Calculated properties

| Crystal | Space group | Functional | Remark | net magnetic moment μ [μB per atom] |
|---|---|---|---|---|
| Si2B2O7 | No. 1 | r2SCAN+rVV10 | - | 0.0 |
| CsBO(OH)2 | No. 35 | r²SCAN | - | 0.0 |
| NaY3SiS7 | No. 173 | r²SCAN | - | 0.0 |
| CsSnF3 | R3m | rev-vdW-DF2 | - | 0.0 |
| Y4SiSb2Br | No. 47 | r²SCAN | - | 0.0 |
| niobium tin carbide MAX phase | - | r²SCAN | - | 0.0 |
| NaAlSe2 | No. 33 | r²SCAN | - | 0.0 |
| CaSiN2 (calcium silicon nitride) | No. 92 | r²SCAN | - | 0.0 |
| Tl4AgTe2I | No. 140 | r2SCAN+rVV10 | - | 0.0 |
| RuBe2 | No. 139 | r²SCAN | - | 0.0 |
| cristobalite-like germanium(IV) selenide | No. 122 | r2SCAN+rVV10 | - | 0.0 |
| MgCu2 Laves phase | - | r²SCAN | - | 0.0 |
| Sm3SbO7 | No. 38 | r²SCAN | 4f moments left out | 0.0 |
| NaZnNb3O9 | No. 158 | r²SCAN | - | 0.0 |
| LiBa2AgPo4 | No. 115 | r2SCAN+rVV10 | - | 0.0 |
| YBC | No. 63 | GGA-PBEsol | - | 0.0 |
| Lu3InZr2F20 | No. 1 | r²SCAN | - | 0.0 |
| LaRhPb | P-62m | r²SCAN | - | 0.0 |
| K3AuSn4 | No. 59 | r2SCAN+rVV10 | - | 0.0 |
| TaI5 | Pnma | rev-vdW-DF2 | - | 0.0 |
| PtGa | No. 62 | GGA-PBEsol | - | 0.0 |
| LiPdSi | F-43m | r²SCAN | - | 0.0 |
| LaPd2Al2 | No. 129 | r²SCAN | - | 0.0 |
| TlSc5Te8 | No. 12 | r2SCAN+rVV10 | - | 0.0 |
| HoCuS2 | No. 62 | r2SCAN+rVV10 | 4f moments left out | 0.0 |
| YPt2Sn | No. 194 | r²SCAN | - | 0.0 |
| MgCuSn | No. 216 | r²SCAN | - | 0.0 |
| K4HgC16 | No. 164 | GGA-PBEsol | - | 0.0 |
| Ba3Sn2Te2 | No. 166 | vdW-DF3-opt2 | - | 0.0 |
| Pb2ZnTe3 | R3m | r²SCAN | - | 0.0 |
| thortveitite-type indium pyrosilicate | - | HSE | - | 0.0 |
| Li2MgBi | No. 216 | r²SCAN | the magnetic order is undecided | 0.2 |